Computed values

compound & space group & case & functional & remark & result \\
\hline
otherwise clean GaN(10$\bar{1}$0) surface & - & reaction H2O(g) + C2H5* → OH* + C2H6(g) (exchange with a surface group; the molecule's H atom bonds to the surface group's C atom, and the rest of the molecule stays on the surface) at a surface Ga atom, neighbouring N site occupied by H, cell area 1.32 nm² & RPBE//r2SCAN+rVV10 & not checked against measurements & reaction energy ΔE, separated reactants → separated products -0.96 eV \\
Ni2Si & Pnma & Nb on Ni's site, the lowest of the inequivalent sites & PBEsol on r2SCAN geometries & not checked against measurements & heat of solution of niobium (references: bulk Nb and bulk Ni) 1.11 eV \\
aqueous-phase scission of the Si-C linkage by HF with H$_{3}$O⁺ in the Si(OSiH$_{3}$)$_{2}$(OH)-CH$_{3}$ cluster representing a low-κ organosilicate dielectric & - & extra explicit H2O: 3, etchant: 1 mol/L, preassociated, mechanism: associative, path: alternative to lowest found & r2SCAN-D4/SMD//B3LYP-D4 & this method missed its lab check & activation free energy at 25 °C (largest rise from the reactants or any earlier minimum) 156.3 kJ mol⁻¹ \\
ordered In$_{0.25}$Al$_{0.75}$As & P$\bar{4}$3m & Si$_\text{As}$ defect, ordered structure, atoms exchanged with the bulk elements & r2SCAN with HSE06 band edges & not checked against measurements & defect formation energy at mid-gap 1.74 eV; q minimizing the formation energy E$_{f}$(q) at E$_{F}$ = E$_{g}$/2 above the VBM -1 e \\
a-La$_{2}$Hf$_{2}$O$_{7}$ & - & reaction La-O + H2O → La-OH + H-O of one molecule with one La-O bond, at one 2.42 Å bond picked for a low transition state, with the attacked La bonded to 6 O, and the leaving O to 1 Hf and 2 La at angles of 104° and 131° to the bond, at the transition state & r2SCAN+rVV10 & a learned potential made the glass; other bonds change too; the attacked bond doesn't fully break & imaginary frequency (rest of the glass fixed) 513 cm-1; separation between the La under attack and the departing O 2.57 angstrom; La···O separation of the attacked centre and the guest molecule's O 2.86 angstrom; O(molecule)–H(transferred) distance 1.20 angstrom; distance between the leaving-group oxygen and the transferring hydrogen 1.25 angstrom \\
Mo(110) (clean) & - & band of the antisymmetric Mo-O stretch of OH bonded to three Mo (one mode per cell) at the reacting site after the step H2O → OH* + H* (H2O dissociates at a bond to H), cell area 1.1 nm² & r2SCAN+rVV10 & such values missed their lab check in r2SCAN+rVV10; the product may have lower forms & harmonic vibrational wavenumber ν̃ 304 cm-1; harmonic frequency with H replaced by D 279 cm-1 \\
amorphous gallium-zinc oxide (5:1 Ga:Zn) & - & O atom (of a hydroxyl; neighbours Ga at 1.85 Å (which has 4 O), Zn at 2.12 Å (4 O); H at 0.982 Å; 0.98 Å from the defect) at interstitial H (charge +1; as a hydroxyl; nearest metals Ga at 2.3 Å, Zn at 2.4 Å, Zn at 2.8 Å, Ga at 3.0 Å and Ga at 3.3 Å) & r2SCAN & such values missed their lab check; a learned potential made the glass; the sign means little, as η is near 1 & ¹⁷O QCC (C_Q) 6.53 MHz; EFG asymmetry parameter η 0.91 \\
near-interface Ge dangling bond backed by three Ge, HfO$_{2}$ on Ge(001) & - & 0.7 Å into the Ge from interface 2, the lower (001) face of Ge against HfO2, total charge 0, reaction: Ge-H + HF → Ge-F + H2 & HISS + transition-state theory with a kT/h prefactor & one path at one site in one model; an end point may not be fully relaxed; more than one step, with one saddle converged; HSE06 and r2SCAN have different tops; not checked against measurements & zero-point-corrected log10 of the reverse reaction rate in s⁻¹ at 125 °C 3.5; zero-point-corrected log10 of the reverse reaction rate in s⁻¹ at 400 °C 7.6 \\
HfO2 & Pca21 & Si on Hf's site next to Ti on Hf's site, charge +1, spin 1/2, about C1 symmetry, nucleus: O with 3 Hf at 2.00 to 2.23 Å, 2.79 Å from the atom with the most spin & r2SCAN on HSE06 geometries & a lower, rearranged state exists; the electron may be partly the host's own; in a test radical the isotropic part was over 25% off the all-electron value & isotropic ¹⁷O hyperfine constant A$_{iso}$ -9.04 MHz; ¹⁷O anisotropic HFCC A$_{aniso}$ (A∥ = A$_{iso}$ + 2A_aniso) -7.58 MHz \\
CH$_{3}$CH$_{2}$OH* → CH$_{2}$CH$_{2}$OH* + H* on Rh(111) precovered with 3.0 CH$_{2}$CHCH$_{2}$/nm² & - & surface cell area 1.01 nm² & r2SCAN+rVV10//rev-vdW-DF2 & not checked against measurements; the slab's lower magnetic state isn't used & ΔE$_{rxn}$ (species adsorbed separately) 0.06 eV \\
tetragonal P42/nmc ZrO$_{2}$ with Ga substituting 6.25% of the cation sites and charge-compensating vacancies on 1.56% of the O sites & - & Zr$_{30}$Ga$_{2}$O$_{63}$ SQS supercell, one configuration, matched to the polar phase's (111) plane at +1% biaxial strain, own lowest-energy orientation & HSE06 on r2SCAN+rVV10 geometries & the same calculation in r2SCAN+rVV10 missed its lab check & total energy difference with respect to the Pca2_1 ferroelectric film 5.6 meV per formula unit \\
Ta$_{4}$N$_{5}$ & I4/m & Bi$_\text{N}$ defect, most favorable crystallographically distinct site, rich conditions limited only by the pure elements or spontaneous vacancies, no other intermetallics or compounds included & RPBE on r2SCAN geometries & not checked against measurements & solution energy of Bi under Ta-rich conditions, relative to bulk Bi 6.68 eV; solution energy of Bi under N-rich conditions, relative to bulk Bi 8.10 eV \\
one Ar atom on free-standing graphene with a divacancy & - & - & RPBE-D3(0) on r2SCAN+rVV10 geometries & r2SCAN+rVV10 missed its lab check on the few such cases measured; bonds of the sheet break open; the top is a crossing of two spin states, not a saddle; the spin crossing may be too high; partly strain, at r2SCAN+rVV10's lattice constant & energy of the penetration transition state with respect to the free gas 8.00 eV; activation energy for permeation from the physisorbed state 8.08 eV \\
a-La$_{2}$Si$_{2}$O$_{7}$ & - & reaction Si-O + HBr → Si-Br + H-O of one molecule with one Si-O bond, for one 1.66 Å Si–O bond chosen for its low-energy transition state, attacked Si coordinated by 4 O, leaving O by 2 Si, Si–O–Si angle 123° & r2SCAN+rVV10 & a learned potential made the glass; the highest of 2 saddles & calculated transition-state band gap at Γ 4.62 eV \\
monoclinic ZrO2 & P21/c & Cl on O's site next to Hf on Zr's site, charge 0, spin 1/2, on the O site with 3 Zr at a mean 2.09 Å, about C1 symmetry, nucleus: Zr with 7 O at 2.06 to 2.29 Å, 5.58 Å from the atom with the most spin & HSE06 & hardly checked against measurements for such a metal; the orbital term is left out, and may be large; the isotropic part lacks core polarization & ⁹¹Zr anisotropic hyperfine coupling constant b (A∥ = a + 2b) 0.30 MHz \\
interstitial H near the a-Y$_{2}$O$_{3}$/a-SiO$_{2}$ interface & - & 5.6 Å from interface 2 on the a-Y$_{2}$O$_{3}$ side, q = +1: 1 O + 1 Y neighbours, q = -2: 4 Y neighbours & TASK & one site in one model; the glass itself may hold the carrier; its depth differs with its charge; the same calculation in HSE06 missed its lab check & -1/-2 CTL referenced to the VBM of amorphous Y$_{2}$O$_{3}$ 5.10 eV \\